Calculated properties

Compound	Space group	System	Method	Remark	Result
3C-SiC	F-43m	Mo migration by the interstitial mechanism, path: the lowest for long-range travel, charge 0	r²SCAN	not checked against measurements	migration energy E_m at ΔV/V_0 = -1.5% (hydrostatic) 2.404 eV; migration energy E_m at ΔV/V_0 = +1.5% (hydrostatic) 2.370 eV; activation energy for migration in the most favorable orientation, (001) biaxial strain of -2% 2.328 eV; activation energy for migration in the most favorable orientation, (001) biaxial strain of +2% 2.299 eV; migration energy at -1% strain under uniaxial stress along [110], most favorable orientation 2.339 eV; migration energy at +1% strain under uniaxial stress along [110], most favorable orientation 2.309 eV
gaseous Ni(OH)(iPr-amd)	-	name: (N,N'-diisopropylacetamidinato)(hydroxo)nickel	ωB97M-V//ωB97X-D3(BJ)	not checked against measurements; a ground state's spin is unsure	adiabatic IE 7.30 eV
Al(CH3)2Cl* → Al(CH3)2* + Cl* on Al-precovered Al/Sc-terminated Al3Sc(111) (16.4 Al/nm²)	-	supercell area of 1.16 nm²	harmonic transition-state theory on optB88-vdW//rev-vdW-DF2	the same calculation in rev-vdW-DF2 missed its lab check on clean surfaces' barriers; the surface itself rearranges; may be too fast, as any rise to the separated fragments isn't counted	log₁₀ of the surface reaction probability per collision from the gas phase at 300 °C 0.0
gaseous Ni(allyl)(hfac)	-	name: (allyl)(hexafluoroacetylacetonato)nickel	binary-encounter-Bethe (BEB) theory on Hartree-Fock orbitals with an ωB97M-V threshold	not checked against measurements; its ionization threshold is unsure	70 eV total electron ionisation (EI) cross-section 22.5 Å²; 100 eV total electron ionisation (EI) cross-section 23.9 Å²; 200 eV total electron ionisation (EI) cross-section 21.7 Å²; 500 eV total electron ionisation (EI) cross-section 14.3 Å²; 1000 eV total electron ionisation (EI) cross-section 9.12 Å²
β-Ga2O3	-	complex of a substitutional Zr impurity at the Ga site and a substitutional In impurity at the Ga site, net charge +1, at the Ga lattice position having 6 O atoms 1.94 to 2.07 Å away	r²SCAN	such values missed their lab check	initial-state O 1s core-level binding-energy shift relative to the perfect crystal (single atom 3.4 Å from the defect center, lower value of the 2 inequivalent sites at that distance) 0.14 eV; initial-state O 1s core-level binding energy shift relative to the pristine crystal for an atom 3.4 Å from the defect center (higher value of 2 inequivalent site types at that distance) 0.23 eV; O 1s binding energy shift relative to defect-free bulk in the initial-state approximation (single atom 4.7 Å from the defect centre) 0.56 eV
CH3O adsorbed on Ru(10-15) precovered with 5.9 C2H5 per nm²	-	1.35 nm² cell	rev-vdW-DF2	the layer rearranges into a higher form than its reference, and a lower one may exist; the layer has a lower arrangement that the search missed; the search may have missed a lower arrangement of the layer	minimum adsorbate–surface O–Ru distance 2.08 Å; largest C-H bond length inside the adsorbate 1.11 Å; d_C–O of the adsorbed species 1.42 Å
short-circuited capacitor of (100)-oriented tetragonal HfO2 (space group P42/nmc) with (110)-oriented rhodium electrodes	-	8 cation planes thick, polar-phase lattice imposed, pseudocubic Miller indices, fourfold axis in the interface plane along the polar phase's long axis, fcc rhodium strained to the film, atomically sharp single-domain model	PBEsol on r2SCAN+rVV10 geometries	the same calculation in HSE06 missed its lab check	electron barrier height averaged over both interfaces 1.94 eV; hole barrier height averaged over both interfaces 2.64 eV
amorphous Si40C44H60 (SiC:H, [H] = 42 at.%)	-	reaction Si-H + H2S → Si-SH + H2 of one molecule with one Si-H bond, one representative 1.51 Å bond, attacked Si coordinated by 1 H and 3 C, leaving H by 1 Si	PBE0-D3(BJ) on r2SCAN+rVV10 geometries	the glass is a bond-switching model	calculated E_g(Γ) before the molecule arrives 4.57 eV; calculated HOMO–LUMO gap of the reactant-complex cell at Γ 4.54 eV; calculated transition-state band gap at Γ 4.29 eV; calculated E_g(Γ) of the product cell 4.53 eV
Sc substitutional at the Se site of freestanding single-layer 2H-WSe2	-	-	HSE06	a lower bound, as the guest's own compounds aren't counted; not checked against measurements	E_f(q = 0), W-rich, μ_Sc = μ(hcp Sc) 1.26 eV; E_f(q = 0), Se-rich, μ_Sc = μ(hcp Sc) 2.23 eV
α-quartz SiO2(0001) with 9.7 geminal silanols per nm²	-	band of the rock of CH3 bonded to Si (the 3rd highest in wavenumber of 3 such; one mode per cell) at the reacting site after the step O-H* + SiMe3(NMe2) → O-SiMe3* + HNMe2, 1.4 nm² cell	r2SCAN+rVV10	not checked against measurements; the product may have lower forms	out-of-plane IR intensity per cell 0.0 km/mol
P63mc phase of ZnO incorporating 2.6×10²¹ P atoms per cm³ in place of 6.25% of its Zn atoms	-	periodic array of neutral dopants, at the undoped r2SCAN lattice, site symmetry m	r²SCAN	the same calculation in HSE06 missed its lab check	spin-orbit-induced relative change in m*_opt of the undoped host at equivalent rigid-band electron doping 0.0 %
cleavage of the Sc–N bond by HCl in water for the ScCl2(H2O)-NHSc(OH)2(H2O) cluster model of ScN	-	3 additional explicit water molecules, 1 M preassociated etchant, incoming ligand binds to the metal first	r2SCAN-D4/SMD//B3LYP-D4	this method missed its lab check; includes the metal's uptake of water; the metal may hold too few waters; forms with a further bridge, which can be much lower, were left out	Gibbs free energy of the reactant complex relative to the separated reactants at 25 °C -111.1 kJ mol⁻¹; relative Gibbs energy of TS1 (Sc-Cl formation, 25 °C, separated reactants taken as zero) -85.1 kJ mol⁻¹; ΔG(INT) relative to isolated reactants (bond unbroken, new metal-bound group other than H₂O, T = 25 °C) -127.5 kJ mol⁻¹; free energy of the second transition state (Sc–N bond breaking and hydrogen transfer) with respect to the isolated reactants at 25 °C -73.8 kJ mol⁻¹; ΔG(separated reactants → product complex) at 25 °C -173.5 kJ mol⁻¹
the reaction SiH2I* → SiH2* + I* on Si/Ti-terminated Ti5Si3(0001)	-	-	harmonic transition-state theory on optB88-vdW//rev-vdW-DF2	the same calculation in rev-vdW-DF2 missed its lab check on barriers; the program warned about an electronic state; a lower path, on which other bonds change too, may exist; a much lower path may exist; no saddle was found on the path	log10 of the rate constant of the forward reaction in s⁻¹ at 200 °C 1.6; log10 of the rate constant of the forward reaction in s⁻¹ at 300 °C 3.8; log10 of the rate constant of the forward reaction in s⁻¹ at 400 °C 5.3; log10 k_b (s⁻¹ per site, unit coverages) at 300 °C -5.2
amorphous HfO2 with 6.7 F per nm²	-	surface F atom (bonded to 2 Hf, and to Ti of the adsorbate; 1.7 Å below the adsorbate-free surface's top heavy atom) beside intact adsorbed TiCl4, coverage 0.84 per nm²	r2SCAN ΔSCF on r2SCAN+rVV10 geometries	its lab check passed, but had no case like this; one small patch, and a learned potential made the glass; the surface is metastable, as it has a lower form; a bond of the surface opens	F 1s binding energy (referenced to the vacuum level of the adsorbate-free surface, calibrated to one measured line) 690.94 eV
gas-phase abstraction ScCp2Cl + GeH3 → ScCp2 + GeH3Cl	-	-	collision-limit rate theory on r2SCAN-D4//ωB97X-D3(BJ)	not checked against measurements; no saddle was found, and the real rate may be far lower	log10 of an upper bound on the high-pressure-limit rate coefficient in cm³ molecule⁻¹ s⁻¹ at 100 °C -21.6; log10 of an upper bound on the high-pressure-limit rate coefficient in cm³ molecule⁻¹ s⁻¹ at 200 °C -19.0; log10 of an upper bound on the high-pressure-limit rate coefficient in cm³ molecule⁻¹ s⁻¹ at 300 °C -17.4; log10 of an upper bound on the high-pressure-limit rate coefficient in cm³ molecule⁻¹ s⁻¹ at 400 °C -16.2
otherwise H-covered Si(110)	-	band of the Si-Cl stretch of Cl bonded to Si (one mode per cell) at the reacting site after the step SnCl4(g) → SnCl3* + Cl* (at two bonded surface atoms (bare Si and bare Si)), 1.3 nm² cell	r2SCAN+rVV10	the product may have lower forms	harmonic vibrational frequency 524 cm-1; harmonic wavenumber after deuteration (H → D) 524 cm-1
second transition state in the aqueous oxidation of the Si-H bond of Si(SiH3)(OH)2-H (a cluster model of silicon) by H2O2 with NH3	-	3 further explicit waters, etchant at 1 mol/L, its parts already together, multistep oxidation; at this point: H-O forms, Si-H breaks, O-O breaks and H transfer	ωB97M-V/SMD//B3LYP-D4	-	WBI of the Si–H bond to the leaving group 0.51; IAO partial charge of the central Si 1.35 e; intrinsic atomic orbital (IAO) charge of the departing hydrogen -0.20 e
HfZrO4	Pc, monoclinic	substitutional S impurity at the O site, O position, neighbour shell 2 Hf + 1 Zr averaging 2.11 Å, spin moment 1 μB at q = +1, 0 μB at q = 0	DD-r2SCAN	one charge is never the lowest (negative U); such values missed their lab check	vertical emission energy for radiative electron capture at charge state +1 3.43 eV; vertical absorption energy for exciting an electron from the defect at charge 0 to the conduction band 5.39 eV
aqueous conversion of [Ce(H3SiO4)2(OH)(H2O)4] (distorted capped trigonal prismatic, doublet, ligand bound by 2 O, protonated at O ×6) to [Ce(H2SiO4)(H3SiO4)(H2O)5] (dodecahedral, doublet, ligand bound by 3 O, protonated at O ×5)	-	balanced by liquid water; ligand, in any protonation state: silicate	PBE0-D3(BJ)/SMD//B3LYP-D4 with no outer waters	not checked against measurements	ΔG°(25 °C) 17.2 kJ mol⁻¹
cubic MgZn3Se4	P-43m, cubic	Si interstitial, chemically ordered alloy	DD-RSH-CAM	the guest may have taken a host atom's site	nearest-neighbour Si–Se distance, charge state +4 2.28 Å
a Ga vacancy near the interface of Al2O3 on As-terminated In0.5Ga0.5As(001)	-	2.4 Å into the In0.5Ga0.5As from interface 2, the lower As-terminated (001) face of In0.5Ga0.5As against Al2O3, at a site bonded to 4 As	TASK	one site in one model; a metastable level in HSE06; the defect moves or rebonds away from this site; not converged with the cell's size; the same calculation in HSE06 missed its lab check	trap energy E_T − E_V for the +3/+2 transition, with respect to the In0.5Ga0.5As valence band 0.49 eV; trap energy E_T − E_V for the 0/-1 transition, with respect to the In0.5Ga0.5As valence band 0.48 eV
zincite (ZnO)	-	complex of a Zn vacancy and a substitutional S impurity at the O site, charge 0, Cs symmetry, further mode above the host's phonon bands: the 2nd highest of 3, largest on an O with 3 Zn as neighbours	r²SCAN	-	harmonic frequency 633 cm-1
the intermediate in the aqueous cleavage of the Si-C bond of Si(OH)3-C6H5 (a cluster model of a low-k film, as made or after a plasma) by OH⁻	-	3 further explicit waters, etchant at 1 mol/L, associative path; at this point: adduct	B3LYP-D4/C-PCM	-	Si-C bond distance (bond to the leaving group) 1.887 Å
co-substituted antipolar Pbca-HfO2 with La at a cation fraction of 3.12% and H at an anion fraction of 1.56%	-	fully relaxed Hf31LaO63H supercell, one special quasi-random structure	r²SCAN	not checked against measurements	total energy relative to the ferroelectric orthorhombic phase (Pca21) -12.5 meV per formula unit
amorphous ternary oxide containing indium and gallium in a mole ratio of 1 to 2	-	O atom (bonded to 2 In and 2 Ga; 3.90 Å from the defect) at interstitial H (charge +1; as a hydroxyl; nearest metals Ga at 2.6 Å, Ga at 2.6 Å, Ga at 2.7 Å, Ga at 3.1 Å and In at 3.3 Å)	HSE06 on r2SCAN geometries	such values missed their lab check; a learned potential made the glass; includes a lasting rearrangement of the glass	¹⁷O quadrupole coupling C_Q (eQV_zz/h) 1.92 MHz
clean h-La2O3(0001) surface	-	ordered monolayer of the carboxylic acid C13H26O2 (R-COOH → RCOO* + H*, R = dodecyl, H* on a surface anion)	r2SCAN+rVV10 on rev-vdW-DF2 geometries	not checked against measurements; a small difference, which magnifies errors; at one density or more, includes a rearrangement of the surface	ΔE_rxn per additional molecule for a coverage change from 2.99 to 3.74 nm⁻² (exothermic if negative) -3.8 eV; ΔE_rxn per additional molecule for a coverage change from 3.74 to 4.99 nm⁻² (exothermic if negative) -1.7 eV
Hf-site Co in free-standing 1T-HfSe2 single layer	-	-	dielectric-dependent range-separated hybrid r2SCAN	such values missed their lab check	(-1/-2) CTL above the VBM 1.11 eV; (-1/-2) CTL below the CBM 0.95 eV; ε(-1/-2) − E_vac -5.38 eV
monoclinic InAl7N8	Cm, monoclinic	substitutional Au impurity at the In site, chemically ordered alloy	r2SCAN with HSE06 band edges	spin-orbit coupling matters here, and is left out; less sure for a partly filled d or f shell; a charge may not be stable; the host's gap may be too narrow	(+2/+1) CTL above the VBM 0.21 eV; (+2/+1) CTL below the CBM 4.32 eV
gas-phase dissociative electron attachment e⁻ + BMe3(NHMe2) → BMe2(NHMe2)⁻ (as loosely held pieces) + CH3	-	-	PBE0-D3(BJ)//ωB97X-D3(BJ)	not checked against measurements	thermochemical threshold at 0 K 4.69 eV
reaction Si2Cl6* → SiCl2SiCl3* + Cl* on Ni-terminated δ-Ni2Si(100) (axes b < a < c) precovered with 1.9 PF3 per nm²	-	supercell area of 1.05 nm²	RPBE//rev-vdW-DF2	the clean surface's value is doubtful	coverage-induced shift of the transition-state energy from its clean-surface value, both relative to the gas phase 0.71 eV
rutile GeO2	P42/mnm, tetragonal	substitutional Tc impurity at the Ge site, total magnetic moment 1 μB for q = +2 and 2 μB for q = +1	DD-r2SCAN	such barriers missed their lab check, and real ones can be far lower	hole capture barrier E_b (classical, CCD, initial charge state q = +1) 0.00 eV; Marcus barrier for hole capture in charge state +1 0.00 eV
clean α-Al2O3(0001) surface	-	surface O atom (bonded to 3 Al, and to B of the adsorbate; level with the adsorbate-free surface's top heavy atom) beside intact adsorbed BH3, coverage = 0.73/nm2	PBEsol ΔSCF on r2SCAN+rVV10 geometries	its lab check passed, but had no case like this	O 1s binding energy (referenced to the vacuum level of the adsorbate-free surface, calibrated to one measured line) 536.96 eV; O 1s binding energy shift relative to the substrate peak 1.50 eV